| Compound | System | Functional | Remark | Thermochemical reaction threshold ΔE(0 K) [eV] |
|---|---|---|---|---|
| the gas-phase dissociative ionization e⁻ + BMe2F → BMe2⁺ + F + 2 e⁻ | - | ωB97M-V//ωB97X-D3(BJ) | not checked against measurements | 13.22 |
| the gas-phase ion-pair formation e⁻ + InMe2(nPr) → InMe2⁻ + nPr⁺ (rearranged) + e⁻ | - | CCSD(T)//ωB97X-D3(BJ) | not checked against measurements | 8.54 |
| gas-phase ion-pair formation e⁻ + Ge(CH2Ph)Cl3 → GeCl3⁻ + CH2Ph⁺ + e⁻ | - | ωB97M-V//ωB97X-D3(BJ) | not checked against measurements | 6.14 |
| gas-phase dissociative ionization e⁻ + Hmmp → mmp + H⁺ + 2 e⁻ | parent molecule: 1-methoxy-2-methyl-2-propanol, mmp: 1-methoxy-2-methyl-2-propoxyl radical | B2GP-PLYP-D3(BJ)//ωB97X-D3(BJ) | this method's mean absolute error is over its lab check's limit | 18.07 |